DFT results

Task: estimate the EAM (force field) result for the (10-10) face of CoAg in No. 166 (5.5 Å film).
Answer: specific surface energy 1.31 J m⁻²

Task: estimate the HSE06@PBE result for CdHgS2 in No. 160.
Answer: calculated energy band gap 1.09 eV

Task: estimate the DFT-PBE result for a neutral vanadium vacancy (Vac_V) in HfNb2VC4 in No. 160 (32-atom cell, from the pure elements).
Answer: formation energy E_f 5.43 eV

Task: estimate the optB86b-vdW result for neutral S on the Mo site (S_Mo) in WMoS2Se2 in No. 156 (24-atom cell) (remark: doubtful: the moment doesn't fit the electron count, so bands are partly filled on this k-mesh).
Answer: net spin magnetization integrated over the cell 0.555 Bohr magnetons and largest local magnetic moment (spin contribution) 0.076 Bohr magnetons

Task: estimate the DFT-PBE result for the (001) face of scandium aluminate perovskite (7.4 Å film).
Answer: calculated energy band gap 3.73 eV

Task: estimate the optB88-vdW result for a neutral Se vacancy (V_Se) in HfSSe in No. 156 (27-atom cell).
Answer: calculated largest gap near E_F 0.983 eV and calculated highest occupied to lowest unoccupied eigenvalue gap 0.000 eV

Q: What does r2SCAN+rVV10 give for a 2D sheet of GeSb2SeTe3 in No. 160 (2 layers) (remark: doubtful: the k-points may have missed a band edge, or a crossing of bands)?
A: The VBM depth below vacuum is 4.32 eV.

Q: What does DFT-PBEsol give for the (0001) face of TaMo4 in No. 166 (18.2 Å film)?
A: The nearest-neighbor distance averaged over all atoms is 2.648 Å, the geometric slab thickness excluding atomic radii is 16.76 Å and the minimum distance between any two atoms is 2.467 Å.

Task: estimate the DFT (LDA) result for Mg3CdH5F3 in No. 38.
Answer: calculated largest gap near E_F 2.367 eV and calculated highest occupied to lowest unoccupied eigenvalue gap 2.367 eV

Task: estimate the DFT (r2SCAN) result for Hf-site W (W_Hf) in HfZrC in No. 31 (1 in 8).
Answer: lattice parameter along the a axis 3.355 Å, lattice parameter b 5.431 Å, cell parameter along the c axis 5.416 Å, average distance from the dopant site to its 3 nearest neighbors 2.151 Å and lattice volume change on a per-atom basis -1.940 %

Q: What does DFT-PBEsol give for the (100) face of zirconium titanate (ZrTiO4) in No. 12 (10.1 Å film)?
A: The electron affinity (EA) is 4.03 eV.

Q: What does hybrid DFT (HSE06) give for a neutral Se vacancy (V_Se) in a sheet of hafnium diselenide (HfSe2) (under +1% of biaxial strain in its plane, 36-atom cell) (remark: doubtful)?
A: The net spin magnetization integrated over the cell is 0.000 Bohr magnetons.